Computed values

α-quartz SiO2(10-10) with 7.6 vicinal silanols per nm², after replacing 2.3 OH per nm² by Cl, 1.31 nm² cell by HSE06//r²SCAN+rVV10 → modification-induced vacuum level shift, measured against the potential deep inside the slab -0.19 eV
TiO₂-terminated (001) face of tetragonal SrTiO₃, bare to begin with, after each of 7.4 O per nm² is replaced by 2 F, 1.21 nm² cell by r²SCAN+rVV10 (remark: a rebuilt layer, which a real surface needn't reach; the slab may be too thin) → modification-induced vacuum level shift, measured against the potential deep inside the slab -0.02 eV
Ge(100)-(2×1)-Cl with Cl–Ge–Ge–Cl dimers, after uptake of 12.5 O per nm², 1.28 nm² cell by HSE06//r²SCAN+rVV10 (remark: a rebuilt layer, which a real surface needn't reach; r2SCAN+rVV10 missed its lab check on level shifts) → modification-induced vacuum level shift, measured against the potential deep inside the slab -0.16 eV
Br-exchanged β-Si₃N₄(0001) (initially 6.0 OH and 6.0 NH per nm², 4.0 OH per nm² replaced by Br), 1.50 nm² cell by rev-vdW-DF2//r²SCAN+rVV10 (remark: the starting surface has a lower form) → modification-induced vacuum level shift, measured against the potential deep inside the slab -0.22 eV
rearranged form of bare monoclinic ZrO2(001), after replacing 11.2 O per nm² by S, 1.07 nm² cell by rev-vdW-DF2//r²SCAN+rVV10 (remark: a rebuilt layer, which a real surface needn't reach) → modification-induced vacuum level shift, measured against the potential deep inside the slab 0.39 eV
initially bare monoclinic WO3(001), after adsorbing 2.8 HF per nm², 1.08 nm² cell by r²SCAN+rVV10 → modification-induced vacuum level shift, measured against the potential deep inside the slab 0.12 eV
partially Cl-exchanged GaN(10-10) (4.1 NH₂ per nm² replaced by Cl), originally with one NH₂ on each top Ga and one H on each top N, 0.99 nm² cell by r²SCAN+rVV10 → modification-induced vacuum level shift, measured against the potential deep inside the slab 0.79 eV
Si(100)-(2×1), with one Br on each dimer atom, after replacing 0.8 Br per nm² by F, 1.18 nm² cell by rev-vdW-DF2//r²SCAN+rVV10 (remark: r2SCAN+rVV10 missed its lab check on level shifts) → modification-induced vacuum level shift, measured against the potential deep inside the slab 0.07 eV
hydroxylated β-Ga2O3(010), with 5.8 terminal OH and 5.8 bridging OH per nm², after adsorbing 4.4 HF per nm², 1.37 nm² cell by HSE06//r²SCAN+rVV10 (remark: a lower structure may exist; the starting surface has a lower form) → modification-induced vacuum level shift, measured against the potential deep inside the slab 0.12 eV
rearranged form of fluorinated α-Al2O3(1-102), with terminal F and bridging F, after adsorbing 1.6 HF per nm², 1.22 nm² cell by rev-vdW-DF2//r²SCAN+rVV10 (remark: a rebuilt layer, which a real surface needn't reach) → modification-induced vacuum level shift, measured against the potential deep inside the slab 0.65 eV